Calculated properties

FePd₃Cu(001) slab (space group #63), 5.8 Å film / GAM / magnetic moment per atom: 0.86 μB/atom
Cr₅Ir (space group #123) / PBEsol+SOC / magnetic moment per atom: 0.09 μB/atom
FePt₂Zn(110) slab (space group #123), 9.8 Å film / DFT-PBEsol / magnetic moment per atom: 0.87 μB/atom
SrMn₂F₆ (space group #162) / HISS / magnetic moment per atom: 1.11 μB/atom
PdCrO4 (space group I41md), (110) surface, 8.9 Å film / DFT-HSE06 / magnetic moment per atom: 0.17 μB/atom
Zr₄N, (110) film, about 11 Å thick, with Ti for the outermost Zr / DFT-HSE06 / magnetic moment per atom: 0.33 μB/atom
Co₄Ni₃(100) slab (space group #71), 6.1 Å film / vdW-DF-cx / magnetic moment per atom: 1.30 μB/atom
CoIrAl₆ (space group #8) / DFT-PBEsol / magnetic moment per atom: 0.15 μB/atom
Fe₂CuAl₃ (space group #123) / BEEF-vdW / magnetic moment per atom: 0.00 μB/atom
Mg2FeGa3 (space group P63/mmc), (10-10) surface, 4.5 Å film / HSE03 / magnetic moment per atom: 0.48 μB/atom
FePd₅, (010) film, about 11 Å thick / WC / magnetic moment per atom: 0.79 μB/atom
CrCo₅Al₄(110) slab (space group #123), 8.0 Å film / DFT-r2SCAN / magnetic moment per atom: 0.47 μB/atom
FeCo₂(001) slab (space group #12), 15.8 Å film / DFT-PBEsol / magnetic moment per atom: 2.04 μB/atom
TaMn₂B₄(010) slab (space group #71), 4.7 Å film / DFT-r2SCAN / magnetic moment per atom: 0.59 μB/atom
Fe4CoPd2Ni (space group P4mm), (110) surface, 3.7 Å film / DFT-r2SCAN / magnetic moment per atom: 2.00 μB/atom
NbRu₂Fe(110) slab (space group #123), 8.8 Å film / DFT (LDA) / magnetic moment per atom: 0.88 μB/atom
FePt2 (space group I4/mmm), (001) surface, 17.0 Å film / WC / magnetic moment per atom: 1.21 μB/atom
Fe₂Ir₂O₇ (space group #227) / DFT-HSE06 (remark: not the ground state; doubtful) / magnetic moment per atom: 0.73 μB/atom
UCuGe(11-20) slab (space group #187), 8.2 Å film / DFT-PBEsol / magnetic moment per atom: 0.91 μB/atom
Mn₆Co₅Ni(001) slab (space group #71), 6.0 Å film / r²SCAN+rVV10 / magnetic moment per atom: 2.69 μB/atom
KNaEuNbO5 (space group P4/nmm), (100) surface, 8.5 Å film / HSEsol / magnetic moment per atom: 0.67 μB/atom
MnFeAl₂(100) slab (space group #119), 7.2 Å film / DFT-r2SCAN / magnetic moment per atom: 1.42 μB/atom
MnRuBi4 (space group P2/m) / DFT-r2SCAN / magnetic moment per atom: 0.69 μB/atom
Cr5Al (space group P4/mmm), (101) surface, 5.5 Å film / DFT-PBEsol (remark: doubtful) / magnetic moment per atom: 0.45 μB/atom